DFT results

SrMgYTaO₆ [F4̄3m]
functional: vdW-DF-cx
hole effective mass mh* harmonically averaged over directions: 1.116 mₑ

C₁₀H₁₂As₂O₄ [P1̄]
functional: PBEsol+D3(BJ)
remark: doubtful
hole effective mass mh* harmonically averaged over directions: 5.976 mₑ